{"formula": "O in fcc Rh: grain-boundary diffusion, Σ9 (114)[11̄0] symmetric tilt", "xc": "RPBE", "remark": "the same calculation in r2SCAN missed its lab check", "segregation energy referenced to the solute's lowest-energy site in bulk Rh (negative values favor segregation) [eV]": -1.13}